First-principles data

- PtBaAs<sub>2</sub>O<sub>8</sub> (C2/m, #12), neutral O vacancy (VO) (site 2 of 3), simulation box of 36 atoms: r²SCAN calculated largest energy gap near the Fermi level 1.919 eV, calculated energy of the lowest unoccupied state relative to the highest occupied state 1.919 eV
- NiRuTa<sub>2</sub>Si<sub>2</sub> (R3m, #160), neutral Ta vacancy (VTa) (next to 1 Ni and 3 Ru), supercell size: 24 atoms, reference: pure elements: GGA-PBEsol formation enthalpy 2.98 eV
- CuSbSTe (C2/m, #12): PBEsol+D3(BJ) calculated band gap 0.21 eV
- ZnAgAu<sub>2</sub> (P4/mmm, #123), (110) surface, 8.5 Å slab: HSE density of states within about 0.2 eV of the Fermi energy 0.226 states/eV per atom
- InAuTi<sub>4</sub>C<sub>2</sub> (P-6m2, #187), substitutional Al impurity at the In site (AlIn), substitution level 1/4: r²SCAN cell parameter a 3.088 Å, c-axis length 13.84 Å, average nearest-neighbor distance at the 12-coordinate dopant site 3.030 Å, ΔV/V (per-atom volumes) -0.995 %
- W<sub>3</sub>LuLaO<sub>12</sub> (Cc, #9): r²SCAN conduction-band effective mass 2.37 m₀
- Li3Nb2VCo3Al3 (Cc): PET-OMat-S (machine-learned potential) volume 13.2 Å3/atom
- Ca2IrPtSn4 (Amm2): HSE volume 22.4 Å3/atom
- Bi<sub>3</sub>SbSTe<sub>5</sub> (Cm, #8), neutral Te vacancy (VTe) (site 1 of 5), supercell size: 30 atoms, reference: pure elements: SCAN+rVV10 (remark: doubtful: it includes the strain energy of another functional's geometry) formation enthalpy 1.79 eV
- FeRuTiGe (F-43m, #216): GGA-PBEsol polycrystalline longitudinal elastic wave velocity v<sub>l</sub> 6.651 km s⁻¹, transverse sound velocity v<sub>t</sub> of the polycrystalline aggregate 3.645 km s⁻¹, θ<sub>D</sub>^el 518.4 K
- BaSnNb2O8 (C2/m), (100) surface, 9.0 Å film: r²SCAN+SOC (remark: doubtful: it includes the strain energy of another functional's geometry) γ<sub>surf</sub> 1.67 J/m2
- SnMg<sub>4</sub>Sb (P4/mmm, #123): PET-OMat-S (machine-learned potential) B<sub>0</sub> 37 GPa
- Ba2YCu4O8 (Cmmm), Li substituting for Cu (site 1 of 2), 25% Li: r²SCAN+SOC density of states within about 0.4 eV of the Fermi energy 0.518 states/eV per atom
- FrVTe2 (C2/c): r²SCAN volume 43.0 Å3/atom
- delafossite ScCuO2 (R-3m), Lu substituting for Sc, 1 in 7: GGA-PBEsol substitution energy E<sub>sub</sub> 0.27 eV
- GaTiMg<sub>2</sub> (P4/mmm, #123), substitutional Ta impurity at the Ti site (TaTi), substitution level 1/8: optB88-vdW density of states within about 0.4 eV of the Fermi energy 0.540 states/eV per atom
- Pd<sub>2</sub>LaSrAs<sub>2</sub> (P-3m1, #164): mTASK density of states within about 0.2 eV of the Fermi energy 0.206 states/eV per atom
- Ca2Pd2Cu (Fdd2), (100) surface, 7.2 Å film: HSE (remark: doubtful: it includes the strain energy of another functional's geometry) γ<sub>surf</sub> 1.00 J/m2
- ordered ScP<sub>0.5</sub>As<sub>0.5</sub> (R-3m, #166), (11-20) surface, 3.8 Å slab: HISS conduction band minimum below the vacuum level 3.53 eV
- Ni<sub>4</sub>Ti<sub>3</sub> (R-3, #148), substitutional Ta impurity at the Ti site (TaTi), substitution level 1/12: r²SCAN density of states within about 0.4 eV of the Fermi energy 0.778 states/eV per atom
- TiAl3 (I4/mmm), V substituting for Ti (site 1 of 2), 25% V: optB88-vdW density of states within about 0.4 eV of the Fermi energy 0.429 states/eV per atom
- SnK<sub>2</sub>Br<sub>4</sub> (C2/m, #12): r²SCAN+D3(BJ)-ATM calculated band gap 2.64 eV
- Ti<sub>5</sub>Zr<sub>2</sub>HfN<sub>4</sub> (Pmm2, #25), substitutional Sn impurity at the Ti site (SnTi) (site 4 of 4), substitution level 1/15: HSE (remark: doubtful: it includes the strain energy of another functional's geometry) substitution energy E<sub>sub</sub> 3.56 eV
- Pb<sub>4</sub>BaTe<sub>2</sub>S<sub>3</sub> (Imm2, #44): PET-OMat-S (machine-learned potential) (remark: doubtful: the cell and its end members may not have kept one structure) alloy formation enthalpy from the Immm parent compounds BaPb<sub>4</sub>Te<sub>5</sub> and BaPb<sub>4</sub>S<sub>5</sub> 36.99 meV/atom